First-principles data

Within DD-RSH-CAM, Br substituting for I in BeAg2I4 [I-42m] (12.5% Br) is found to have a calculated widest gap near the Fermi level of 4.606 eV and a calculated gap between filled and empty levels of 4.606 eV.